DFT-HSE06 gives the vacancy–C complex (V_{O}–C_{O}) in alpha-quartz SiO2 (space group P3_221) (spin-polarized, total moment 2 μB at charge state 0 and 1 μB at charge state -1) (remark: the spin is unsure; such values missed their lab check) an emission width at 0 K (electron capture at charge 0) of 0.70 eV and an emission width at 0 K (hole capture at charge -1) of 0.70 eV.

HISS predicts that In-site Cu in zinc-blende InP (spin-polarized, total moment 1 μB at charge state -1 and 0 μB at charge state -2) (remark: such values missed their lab check) has an emission width at 0 K (electron capture at charge -1) of 0.13 eV and an emission width at 0 K (hole capture at charge -2) of 0.12 eV.

DFT-r2SCAN gives C on O's site next to Si on Hf's site in monoclinic HfO2 (space group P21/c) (on the O site with 4 Hf neighbours at a mean 2.20 Å, net spin 1 μB at charge +1 and 0 μB at charge 0) (remark: it has rearranged away from the named sites; one charge is never the lowest (negative U); the host also self-traps holes; such values missed their lab check) an emission width at 0 K (hole capture at charge 0) of 0.53 eV.

DFT-r2SCAN predicts that F on O's site in cubic Y2O3 (space group Ia-3) (net spin 1 μB at charge 0 and 0 μB at charge -1, in a metastable form at charge -1) (remark: a lower electronic state was found; one charge would lose its carrier to a band; the host also self-traps holes; such values missed their lab check) has an emission width at 0 K (hole capture at charge -1) of 0.47 eV.

DFT-r2SCAN gives a W interstitial defect in α-Al2O3 (space group R-3c) (total spin moment of 1 μB in the +3 charge state and 2 μB in the +2 charge state, with a metastable structure in the +3 charge state) (remark: one charge is never the lowest (negative U); the same atoms are lower as another defect; such values missed their lab check) an emission width at 0 K (electron capture at charge +3) of 0.75 eV and an emission width at 0 K (hole capture at charge +2) of 0.73 eV.

HISS predicts that Li on Ga's site next to interstitial F in wurtzite GaN (space group P63mc) (net spin 0 μB at charge +1 and 1 μB at charge 0) (remark: the same atoms are lower as another defect; the spin is unsure; may be a broken-symmetry spin state; such values missed their lab check) has an emission width at 0 K (electron capture at charge +1) of 0.45 eV.

DFT-r2SCAN gives Al on Si's site next to Te on Si's site in diamond cubic Si (space group Fd-3m) (net spin 0 μB at charge +1 and 1 μB at charge 0) (remark: depends on the cell's size; such values missed their lab check) an emission width at 0 K (hole capture at charge 0) of 0.05 eV.

HISS predicts that Ir on Ge's site in rutile GeO2 (space group P42/mnm) (net spin 1 μB at charge 0 and 0 μB at charge -1) (remark: such values missed their lab check) has an emission width at 0 K (electron capture at charge 0) of 0.61 eV and an emission width at 0 K (hole capture at charge -1) of 0.61 eV.

DFT-r2SCAN predicts that O-site As in zincite (ZnO) (spin-polarized, total moment 1 μB at charge state 0 and 0 μB at charge state -1) (remark: such values missed their lab check) has an emission width at 0 K (hole capture at charge -1) of 0.34 eV.

DFT-HSE06 predicts that Be on Si's site next to Cl on C's site in 4H-SiC (space group P63mc) (on the hexagonal site of C and the quasi-cubic site of Si, net spin 1 μB at charge 0 and 0 μB at charge -1) (remark: depends on the cell's size; such values missed their lab check) has an emission width at 0 K (hole capture at charge -1) of 0.48 eV.

HISS predicts that B-site Ti in cubic BAs (total spin moment of 0 μB in the +1 charge state and 1 μB in the 0 charge state, with a metastable structure in the +1 charge state) (remark: such values missed their lab check) has an emission width at 0 K (electron capture at charge +1) of 0.09 eV and an emission width at 0 K (hole capture at charge 0) of 0.09 eV.

DD-r2SCAN predicts that Hf-site Y in hafnon (HfSiO4) (spin-polarized, total moment 1 μB at charge state 0 and 0 μB at charge state -1) (remark: such values missed their lab check) has an emission width at 0 K (electron capture at charge 0) of 0.64 eV.

HISS gives C on O's site in hexagonal La2O3 (space group P-3m1) (net spin 0 μB at charge +6 and 1 μB at charge +5, in a metastable form at charge +6) (remark: one charge is never the lowest (negative U); an unsure charge correction; the host also self-traps holes; such values missed their lab check) an emission width at 0 K (hole capture at charge +5) of 0.76 eV.

DFT-r2SCAN predicts that the H–Si complex (H_{i}–Si_{N}) in β-Si3N4 (space group P6_3/m) (N site, CN = 3 (Si), d_avg = 1.74 Å, M = 1 μB (q = -1), 0 μB (q = -2), metastable at q = -1) (remark: one charge is never the lowest (negative U); the pair isn't bound at some charges; such values missed their lab check) has an emission width at 0 K (hole capture at charge -2) of 0.53 eV.